Simulation summary

| crystal | space group | system | method | remark | result |
|---|---|---|---|---|---|
| the gas-phase ion-pair formation e⁻ + GeCl2(NH3) → GeCl(NH3)⁺ + Cl⁻ + e⁻ | - | - | B2GP-PLYP-D3(BJ)//ωB97X-D3(BJ) | not checked against measurements | 0 K thermochemical limit for the reaction 6.87 eV |
| rutile-phase TiO2 | - | coherent (111) epilayer on RuO2 substrate, SG Cm | DFT-PBEsol | not checked against measurements; its symmetry isn't settled | strain energy E_strain relative to the zero-stress cell 28.8 meV per formula unit; avg. in-plane stress (tensile +, compressive −) -4.8 GPa; in-plane strain εa imposed through the basal lattice constant (tensile > 0) -2.77 %; film in-plane strain set through cell parameter c (positive in tension) 5.25 % |
| vacancy-compensated Sr-doped Pca2₁ Hf0.5Zr0.5O2, Sr on 3.12% of cation sites and vacancies on 1.56% of O sites | - | (111) film, 0% biaxial strain, Zr16Hf15SrO63 SQS cell, single domain, axis 1 = long axis, axis 3 ∥ P (fluorite reference) | r2SCAN+rVV10 | - | clamped-ion piezoelectric constant e33 0.59 C m⁻²; ion-relaxation contribution to e33 -2.09 C m⁻²; C33 at fixed internal atomic coordinates 426 GPa |
| phosphorus substituting for sulfur in a free-standing 2H Janus WSSe single layer | - | - | DFT-HSE06 | - | stable charge state at midgap Fermi level -1 e; largest stable q (signed) 0.00 e; minimum stable charge state -1 e |
| a-Al2O3 with an OH site density of 7.2 sites/nm² | - | reaction PH3 → PH2* + H* (with the H going to the surface's O), surface cell area 1.11 nm² | r2SCAN+rVV10 | not checked against measurements; one patch of a glass that a learned potential made; other bonds change too; the slab has a lower form | reaction energy before product desorption, relative to the separated reactants 0.09 eV |
| the reaction PH* → H* + P* on Ni-terminated δ-Ni2Si(100) (axes b < a < c) | - | - | RPBE//rev-vdW-DF2 | - | Ea from the adsorbed reactant 0.04 eV |
| gas-phase reaction Ru(CO)4(thf) → Ru(CO)4 + THF | - | thf: tetrahydrofuran | a collision-limit estimate on ωB97M-V//PBE0-D3(BJ) | not checked against measurements | log10 of an upper bound on the high-pressure rate constant in s⁻¹ at 200 °C 11.6; log10 of an upper bound on the high-pressure rate constant in s⁻¹ at 300 °C 12.9 |
| gaseous Mg(acac)2(NH3) | - | acac: acetylacetonato | PBE0-D3(BJ) | - | shortest Mg-O bond in the coordination sphere of the central atom 1.976 Å; longest center-to-ligand Mg-O distance 2.018 Å; Mg-N internuclear separation (center-ligand) 2.188 Å; intrinsic atomic orbital charge on the central Mg 1.64 e; Bader charge of the central Mg atom 1.77 e |
| Si0.5Ge0.5(100)-(2×1), with one H on each dimer atom | - | reaction Si-H* + BCl3 → Si-Cl* + BHCl2, 1.22 nm² cell, gas at 10 Pa | transition-state theory on r2SCAN+rVV10 | this method missed its lab check on sticking probabilities; one random arrangement of the alloy; with estimated vibrations | log10(A / s⁻¹) for the reaction from the adsorbed state at 250 °C 11.6; log10 of the rate constant from the adsorbed state in s⁻¹ at 250 °C 5.8 |
| gas-phase reaction ScCl2 → ScCl + Cl | - | - | a collision-limit estimate on r2SCAN-D4//PBE0-D3(BJ) | not checked against measurements; a ground state's spin is unsure | log10 of an upper bound on the high-pressure rate constant in s⁻¹ at 200 °C -40.3; log10 of an upper bound on the high-pressure rate constant in s⁻¹ at 300 °C -30.6; log10 of an upper bound on the high-pressure rate constant in s⁻¹ at 400 °C -23.8 |
| Si4O5N2 on a Si(001) substrate | - | Si dangling bond (backed by three Si, a model of the Pb1 centre) near the interface, at a depth of 1.1 Å in the Si from interface 2 | HISS | one site in one model; the same calculation in HSE06 failed its lab check | effective U for charge state 0 1.25 eV |
| aqueous cleavage of the Ta-O bond of TaO(OH)2-OTaO(OH)2 (a cluster model of Ta2O5) by oxalic acid | - | 3 further explicit waters, etchant at 1 mol/L | r2SCAN-D4/SMD//B3LYP-D4 | this method missed its lab check; includes the metal's uptake of water; the metal may hold too few waters; forms with a further bridge, which can be much lower, were left out | ΔG(separated reactants → reactant complex) at 25 °C -69.1 kJ mol⁻¹; Gibbs free energy of the product complex relative to the separated reactants at 25 °C -92.8 kJ mol⁻¹ |
| Ta(NH2)Br3 adsorbed on N-terminated ε-TaN(10-11) | - | - | RPBE//rev-vdW-DF2 | the same calculation in rev-vdW-DF2 missed its lab check; some starts fell apart, so it may be short-lived | formation energy (reference phases: Ta(s), HBr(g), NH3(g), H2(g)) -5.31 eV |
| reaction [Sn(C2H3N3)(H2O)3]²⁺ ⇌ [Sn(C2H3N3)(OH)(H2O)2]⁺ + H⁺ in aqueous solution | - | ligand, in any protonation state: 1,2,4-triazole | r2SCAN-D4/SMD//B3LYP-D4 with 12 explicit outer waters | the same calculation in ωB97M-V/SMD missed its lab check; the method's mean absolute error on like measurements is 2.6 log units | acid dissociation constant (pKa) at 25 °C 0.6 |
| otherwise H-covered Si(001)-2×1 | - | band of the bend of SiH bonded to two Si (the higher in wavenumber of 2 such; one mode per cell) at the reacting site after the step Cl* + H* → HCl(g) (with both atoms from the first of two neighbouring top atoms that aren't dimerised (SiH-Cl and SiH-H); each site atom also has an outer H), 2.4 nm² cell | r2SCAN+rVV10 | not checked against measurements; this method's intensities are noisy on Si and Ge, and weak ones by twofold or more; the product may have lower forms | infrared band strength per cell for out-of-plane polarisation 0.0 km/mol |
| β-silicon nitride | P63/m | Mn(i) | DD-RSH-CAM | a lower state may be missing; this method missed its lab check on levels | free-to-bound emission linewidth at room temperature (hole capture in charge state +1) 0.59 eV |